Calculated properties

We ran rSCAN on WMoAl10 (P312) and found that its DOS within ~0.4 eV of E_F is 0.183 states/eV per atom. We ran DFT-r2SCAN on O substituting for C (next to 2 Hf, 2 Nb and 2 Ta) in HfTaNb2C4 (Cmmm) (25% O) and found that its DOS within ~0.4 eV of E_F is 0.269 states/eV per atom. When zinc replacing copper in C15 Be2Cu (1 in 8) is calculated with DFT (LDA), the DOS within ~0.4 eV of E_F is 0.166 states/eV per atom. When silicon replacing germanium (4-fold site) in LaIrGe3 (I4mm) (16.7% Si) is calculated with DFT-r2SCAN, the DOS within ~0.4 eV of E_F is 0.292 states/eV per atom. When ScSe (I4/mmm) (under -1.6% of biaxial strain in the (001) plane) is calculated with DFT-PBE, the DOS within ~0.4 eV of E_F is 0.611 states/eV per atom. When ThCo2 (P6/mmm) is calculated with DFT-r2SCAN, the DOS within ~0.4 eV of E_F is 1.349 states/eV per atom. When vanadium replacing chromium in rock-salt CrC (1 in 16) is calculated with DFT-r2SCAN, the DOS within ~0.4 eV of E_F is 0.469 states/eV per atom, the spin polarization near E_F is 63.50 %, the net spin magnetization integrated over the cell is 28.69 μ_B and the maximum local spin moment is 2.188 μ_B. We ran DFT-r2SCAN on MgAl (R-3m) and found that its DOS within ~0.4 eV of E_F is 0.413 states/eV per atom. We ran vdW-DF-C09 on ZrTiSi4 (P2/c) and found that its DOS within ~0.4 eV of E_F is 0.368 states/eV per atom. We ran DFT-PBE on Ag3As (P6_3/mmc) and found that its DOS within ~0.4 eV of E_F is 0.318 states/eV per atom. When NbMoN2 (P-6m2) is calculated with DFT-PBE (remark: doubtful), the DOS within ~0.4 eV of E_F is 0.477 states/eV per atom. We ran DFT (LDA) on the neutral germanium vacancy (site 4 of 4) in SnSi4CGe4 (Cm) (30-atom cell) and found that its DOS within ~0.4 eV of E_F is 0.268 states/eV per atom.